DFT results

Formula & Case & Theory & Surface energy [J/m²] \\
\hline
(001) pseudobrookite magnesium dititanate surface & 5.0 Å film & MACE-MPA-0 (machine-learned potential) & 1.17 \\